First-principles data

* Co3Al4 in I4/mmm: PBEsol+SOC density of states within about 0.2 eV of the Fermi energy 0.673 states/eV per atom, largest local magnetic moment (spin contribution) 0.950 μB, largest orbital moment magnitude on any atom 0.043 μB
* Cu2InGa4 in C2/m: DFT-PBEsol formation energy per atom 0.0 eV atom⁻¹
* GeP4S7 in P-3m1: r2SCAN+rVV10 reciprocal of the direction-averaged inverse hole effective mass 0.434 m_e
* Mn2CuCoSe4 in P-42m: DFT (r2SCAN) (remark: doubtful: it relaxed to a cell whose proportions differ from the given one's by over 8%) net magnetization 1.5 μB/atom
* NaSnSb in P6_3mc: PET-OMAD-S (machine-learned potential) formation energy per atom -0.2 eV atom⁻¹
* InN, +1.12% shear deformation between [1-100] and [11-20]: DFT (r2SCAN) E(ε) − E(0) 0.346 meV/atom, τ_shear 0.633 GPa
* V2Mn2FeAl in Cmcm: DFT-PBEsol softest optical mode frequency at q = 0 (negative if unstable) 92.26 1/cm
* Cs2Ag2HfSe4 in C222: DFT (r2SCAN) reciprocal of the direction-averaged inverse hole effective mass 0.805 m_e
* MoO2 in Pbcn: OFR2 density of states within about 0.4 eV of the Fermi energy 0.386 states/eV per atom
* Zr2N2O in I4/mmm: hybrid DFT (HSE06) calculated Eg^dir 3.083 eV
* ZnGeO3 in P2_1/m: rev-vdW-DF2 electron effective mass 0.29 m_e
* Ba2HfSe4 in P2_1/m, +1.12% shear deformation between [100] and [010]: DFT (LDA) calculated energy gap 2.2 eV
* MgPdAu6 in I4/mmm: DFT-PBEsol softest optical mode frequency at q = 0 (negative if unstable) 54.74 1/cm, optical reflectance for 589 nm light 60.11 %, imaginary refractive index (589 nm) 3.238, imaginary refractive index (193 nm) 1.520
* HTT La2NiO4: DFT (LDA) net magnetization 0.0 μB/atom
* Al2SbAsS6Se2 in P1: hybrid DFT (HSE06) formation energy per atom -0.5 eV atom⁻¹
* Ta2Cr in I4/mmm: v2-sregTM density of states within about 0.2 eV of the Fermi energy 1.161 states/eV per atom, average vF 3.689 10⁵ m/s